Calculated properties

RuMg$_2$Ge (P6$_3$/mmc) by r2SCAN+rVV10 → net magnetic moment μ 0.00 μB/atom